Calculated properties

Within optB88-vdW//rev-vdW-DF2, the reaction cyclo[C(CCH)CCHCHCHCH]* → cyclo[C(C)CCHCHCHCH]* + CH* on Mo(110) precovered with 10.7 O per nm² (1.12 nm² cell) (remark: not checked against measurements; the layer rearranges into a higher form than its reference, and a lower one may exist; the layer has a lower arrangement that the search missed) is found to have a reaction energy at infinite separation of the adsorbed species of -0.07 eV.

MoCl5* → MoCl4* + Cl* on the Si-terminated Mo5Si3(110) surface was studied in RPBE//rev-vdW-DF2 (remark: this method puts whole depositions too far uphill; a bond is so stretched that an adsorbate may be little more than its pieces), where its reaction energy at infinite separation of the adsorbed species equals -1.17 eV.

Within optB88-vdW//r²SCAN+rVV10, the reaction [C4H9O3P]H* + RuO4 → [C4H9O3P]RuO3(OH)* at a full inhibitor layer of butylphosphonic acid (bound by BuPO3H2 → PC4H10O3* + ½ H2; 5.4 per nm²), less one molecule per cell, on clean copper (111) surface (1.48 nm² cell) (remark: not checked against measurements; the reference layer relaxed to a lower form) is found to have an adsorbed-product state energy with respect to the isolated reactants of -1.31 eV.

Within RPBE//rev-vdW-DF2, the reaction C2H4* → CH2CH* + H* on Rh(111) precovered with 4.0 CH per nm² (1.01 nm² cell) (remark: not checked against measurements) is found to have a reaction energy at infinite separation of the adsorbed species of 0.07 eV.